Computed values

We ran r2SCAN on NiC₄N₆ in P4₂/mnm and found that its normalized volume derivative of the magnetic moment, (V/M)(dM/dV) is 0.00 and its B is 26.5 GPa.

When La₄PNSe₂ in P2/m is calculated with r²SCAN+rVV10, the wavelength of the dip in reflectivity is 670 nm and the reflectance at the dip is 9 %.